Simulation summary

Mo(110)-(2×1)-O (θ = 1/2, 3-fold hollow sites), surface Mo atom (bonded to 2 O and 10 Mo, and to Cl of the adsorbate; 1.2 Å below the adsorbate-free surface's top heavy atom; one of 2 alike) beside reacted HfCl4 (split into Cl3Hf (on Mo and O) and Cl (on Mo)), θ = 0.89 nm⁻² by r²SCAN on r²SCAN+rVV10 geometries (remark: other products may be lower) => Q_Bader of Mo (ground state) 0.69 e, final-state Bader charge of Mo, including the core-hole charge 0.23 e, spread of initial-state Mo 3d5/2 binding-energy shifts over like sites (maximum minus minimum) 0.08 eV